Crystal, Symmetry, System, Theory, Surface energy per unit area [J m-2]
Rb2IrO2F4(110) slab, No. 12, 20.7 Å film, SevenNet-0 (machine-learned potential), 0.23